Simulation summary

crystal	space group	functional	result
monoclinic Na3Rb2IO6	C2/m, No. 12	r2SCAN shifted to the HSE06 gap	refractive index extrapolated to infinite wavelength 1.69; high-frequency dielectric constant 2.86; real part of the complex refractive index at 589 nm 1.72; long-wavelength Δn 0.014; birefringence (λ = 589 nm) 0.015; Abbe number (ν_d) 41
FeNi2PdN	P4/mmm	r2SCAN	net spin moment 0.9 Bohr magnetons per atom